compound & space group & case & theory & remark & result \\
\hline
MeCp adsorbed on Hf/N-terminated HfN(100) & - & - & r2SCAN+rVV10//rev-vdW-DF2 & the same calculation in rev-vdW-DF2 missed its lab check & energy of formation from CH$_4$(g) and H$_2$(g) 5.04 eV \\
titanium monosilicide (TiSi) & Pnma & vacancy-assisted Ag migration, substituting for Ti, with an Ti vacancy partner, cell setting b < c < a & optB86b-vdW on r2SCAN geometries & not checked against measurements; activation energies built on it missed their lab check & E$_m$ along [010] 3.14 eV; upper bound on the migration barrier for three-dimensional diffusion 3.62 eV; peak energy of the highest impurity–vacancy exchange step, measured from the most strongly bound impurity–vacancy pair 1.87 eV \\
a-In-Zn-O (cation ratio In:Zn = 1:1) & - & In atom (bonded to 6 O; 3.99 Å from the defect) at an O vacancy (charge 0; the missing O was bonded to 1 In and 2 Zn; nearest metals Zn at 1.4 Å, Zn at 1.7 Å, In at 1.9 Å, Zn at 3.4 Å and Zn at 3.5 Å) & DFT-r2SCAN & not checked against measurements; a learned potential made the glass; with the core hole its sign may differ & initial-state ΔBE(In 1s) vs. the In mean in the defect-free film -0.45 eV; In 1s binding energy shift in the initial-state approximation, relative to the same atom without the defect -0.03 eV \\
amorphous Ga-Zn oxide (Ga:Zn = 1:2) & - & O atom (bonded to 1 Ga and 3 Zn; 2.97 Å from the defect) at an O vacancy (charge +2; the missing O was bonded to 1 Ga and 2 Zn; nearest metals Zn at 1.8 Å, Ga at 1.9 Å, Zn at 2.2 Å, Ga at 3.1 Å and Zn at 3.4 Å) & DFT-r2SCAN & such values missed their lab check; a learned potential made the glass; includes a lasting rearrangement of the glass & ¹⁷O quadrupole coupling C_Q (eQV_zz/h) 2.66 MHz; electric-field-gradient (EFG) asymmetry η 0.49 \\
niobium disilicide (NbSi$_2$) & P6$_2$22 & K at the Nb position & DFT-r2SCAN & not checked against measurements & K impurity formation energy, referenced to bulk K and bulk Nb 7.41 eV \\
carbon (C) & Fd$\bar{3}$m & (111) cleavage through a layer of interstitial H, hydrogen sheet concentration 9.12/nm², equivalent to 1 in every 2 primitive planar cells, neutral supercell, split at an interlayer distance of 1.54 Å and then relaxed, H on the exposed face & DFT-r2SCAN & may depend on the slab's thickness; may be a surface state & ionisation potential of the surface with H (vacuum level minus highest occupied level) 3.80 eV \\
dissociation of adsorbed IrF$_6$ into adsorbed IrF$_5$ and adsorbed F on the Si-terminated (011) surface of IrSi (b < a < c setting) precovered with 19.1 Ir per nm² & - & surface cell area 1.57 nm² & harmonic transition-state theory on r2SCAN+rVV10//rev-vdW-DF2 & the same calculation in rev-vdW-DF2 missed its lab check on clean surfaces' barriers; the surface itself rearranges; may be too fast, as any rise to the separated fragments isn't counted & log10 of the forward rate coefficient in s⁻¹ at 200 °C 9.8; log10 of the forward rate coefficient in s⁻¹ at 300 °C 10.3; log10 of the forward rate coefficient in s⁻¹ at 400 °C 10.7; log10 of the reactive sticking probability at 300 °C 0.0 \\
rhombohedral LaAlO3 & R-3c & interstitial Cu & DD-RSH-CAM & a lower state may be missing; less sure for a partly filled d or f shell; r2SCAN misplaces the host's 4f levels; the host's gap may be too wide; this method missed its lab check & (3+/2+) triple donor level above the valence band 0.55 eV; (3+/2+) triple donor level below the conduction band 5.87 eV; (2+/+) double donor level above the valence band 3.52 eV; (2+/+) double donor level below the conduction band 2.90 eV \\
clean α-Al$_2$O$_3$(0001) slab & - & surface Al atom (bonded to 3 O, and to O of the adsorbate; 0.5 Å above the adsorbate-free surface's top heavy atom) beside intact adsorbed HCHO, surface coverage 0.73 nm⁻² & r2SCAN+rVV10 & - & distance from Al to its nearest bonded O neighbour 1.71 Å; maximum bond distance r$_{max}$(Al–O) 1.88 Å; surface–adsorbate Al–O bond length 1.75 Å \\
reaction NH* + O* → OH* + N* on Al-terminated D023-ZrAl3(110) & - & - & rev-vdW-DF2 & this method missed its lab check & transition-state energy relative to the separately adsorbed reactants 1.37 eV \\
amorphous In-Ga-Zn-O (In:Ga:Zn = 1:2:1) & - & O atom (neighbours Ga at 1.86 Å (which has 4 O), Ga at 1.93 Å (4 O), Ga at 2.14 Å (5 O), Zn at 2.24 Å (6 O)), sample 7, generated by quenching, no defect introduced, smeared by 1 eV, energy axis anchored to the peak position measured for ZnO & r2SCAN with a full core hole & not checked against measurements; a learned potential made the glass & O K-edge absorption intensity at the top of peak 1 of 2 (as a cross section) 1.43 Mb; absolute height of the 2nd of 2 peaks in the oxygen K-edge absorption spectrum 0.90 Mb \\
α-cristobalite SiO2(101) with 4.9 single silanols per nm² & - & C atom (in a molecule with no bond to the surface; bonded to H, 2 C and Ir; one of 8 alike) of intact adsorbed (1,3-cyclohexadiene)(methylcyclopentadienyl)iridium, coverage 0.61 per nm² & HSE06 ΔSCF on r2SCAN+rVV10 geometries & its lab check passed, but had no case like this & E$_B$(C 1s) (adsorbate-free surface E$_{vac}$ = 0, calibrated to one experimental line) 289.99 eV \\